F6HgPb2 in P-62m; r²SCAN+rVV10; volumetric mass density: 9.48 g/cc; energy above the lowest-energy combination of other phases: 4 meV per atom; E_coh: 3.64 eV atom⁻¹